Computed values

MgHg₂S₃ (Cc) by DFT-r2SCAN → density 5.809 g/cm³, mean distance to the nearest neighbour 2.486 Å, lattice constant a 7.142 Å, lattice constant b 12.37 Å, lattice constant c 7.166 Å, β of the conventional cell 109.6 °
CsTaSb₂O₈ (C2/m) by DFT-r2SCAN → density 4.853 g/cm³, mean distance to the nearest neighbour 1.981 Å, lattice constant a 9.019 Å, lattice constant b 5.760 Å, lattice constant c 9.058 Å, β of the conventional cell 94.70 °